Q: What does r2SCAN+rVV10 with HSE06 band edges give for tetragonal AgAlS₂(101)/tetragonal ZnSiAs₂(101) (remark: this method missed its lab check)?
A: The conduction band lineup (AgAlS₂ measured from ZnSiAs₂) is 0.41 eV.

Task: estimate the r2SCAN+rVV10 result for an α-SnWO₄(010)/cubic ZnAl₂O₄(111) junction.
Answer: work of interfacial separation 1.56 J/m^2 and potential step due to the interface dipole -1.22 eV

Task: estimate the r2SCAN result for YbIrGe (space group Pnma).
Answer: first (lowest) plasmon energy 16.75 eV and width of the hyperbolic region 0.00 eV

Task: estimate the HSE06 result for Cu₃Hf₃S₈ (space group R3̄m).
Answer: largest absolute integrated magnetization in any Cu atomic sphere 0.48 μB

Q: What does r2SCAN give for the 193Ir Mössbauer spectrum of La2IrCu (space group P21/m)?
A: The QS(Ir) is 2.17 mm/s, the iridium electric field gradient (Vzz) is 14.1 ×10²¹ V/m² and the asymmetry parameter of the electric field gradient at Ir is 0.12.

Q: What does r2SCAN with spin–orbit coupling give for Nb₂PdSe₂S₄ (space group C2/m) (remark: The undoped crystal's own electrons and holes change the coefficient by 10 μV/K or more up to 10²¹ per cm³ at 300 K, up to 10²¹ at 600 K and up to 10²¹ at 900 K, and the second set's often at heavier doping and lower temperature too. Those values, of which some even have their sign reversed, hang on the overlap, and on giving electrons and holes the same relaxation time. r2SCAN can close a real gap)?
A: The undoped Seebeck coefficient at 600 K in the density-of-states scattering model is -5 μV/K and the undoped Seebeck coefficient at 900 K in the density-of-states scattering model is 8 μV/K.

Q: What does r2SCAN+U give for Eu₅(BO₃)₃F (space group Pnma)?
A: The Curie point temperature is 11 K, the mean-field transition temperature TMF is 15 K, the paramagnetic Curie–Weiss temperature is 15 K, the bandwidth of the spin-wave dispersion is 1.9 meV, the magnon stiffness is 2.7 meV Å² and the Aex is 0.15 pJ/m.

Task: estimate the HSE06 with spin–orbit coupling result for HfGa2 (space group I41/amd).
Answer: intrinsic Saa(300 K) 4 μV/K and thermoelectric power of the undoped crystal parallel to the c axis at 900 K 1 μV/K

Task: estimate the r2SCAN+rVV10 result for P-62m TaN(10-10) on F-43m CdTe(110) (remark: this method failed a lab check: work of separation).
Answer: work of interfacial separation 1.55 J/m^2

Q: What does r2SCAN give for Ir-193 Moessbauer spectrometry of Zr₃IrAl₃ (space group Cmcm)?
A: The QS(Ir) is 3.62 mm/s, the iridium electric field gradient (Vzz) is 20.9 ×10²¹ V/m² and the asymmetry parameter of the electric field gradient at Ir is 0.87.

Task: estimate the r2SCAN+rVV10 with HSE06 band edges result for rhombohedral NaInSe₂(011̄2)/rhombohedral Sb₂TeSe₂(0001) (remark: this method missed its lab check).
Answer: conduction band lineup (NaInSe₂ measured from Sb₂TeSe₂) 0.20 eV

Q: What does HSE06 with spin–orbit coupling give for GaP0.375Sb0.625/In0.6875Ga0.3125P on GaAs(001) (remark: the electron barrier from the first layer into the second and hole barrier from the first layer into the second missed their lab checks)?
A: The conduction band lineup (In₀.₆₈₇₅Ga₀.₃₁₂₅P measured from GaP₀.₃₇₅Sb₀.₆₂₅) is -0.211 eV.

Q: What does r2SCAN with HSE06 band edges give for Pm replacing In in hexagonal InGaO₃ (in the growth that favours it most)?
A: The formation energy (EF = Eg/2) is 1.15 eV.

Task: estimate the r2SCAN result for CuAl₃P₂Se₂ (space group P4̄m2).
Answer: max. EO coefficient rij 0.39 pm/V, largest product of the cubed refractive index and the Pockels coefficient 7.63 pm/V and largest electro-optic n³r normalised to the permittivity along the field 0.83 pm/V

Q: What does r2SCAN+rVV10 give for AgHg₂RhF₈ (space group P2/m)?
A: The mercury electric field gradient (Vzz) is 16.7 ×10²¹ V/m², the asymmetry parameter of the electric field gradient at Hg is 0.67, the absolute value of eQV_zz/h at the mercury nucleus is 156 MHz and the highest NQR transition frequency for Hg is 83.5 MHz.

Task: estimate the r2SCAN with HSE06 band edges result for interstitial V in scheelite-type LuVO4 (space group I41/a).
Answer: transition level ε(+5/+4) measured from the VBM 1.26 eV